Calculated properties

DFT-r2SCAN gives ordered Zr₀.₅Ti₁.₅Se₃ (R-3) a first-neighbor distance r(Ti–Se) of 2.60 Å and a first-neighbor distance r(Zr–Se) of 2.69 Å.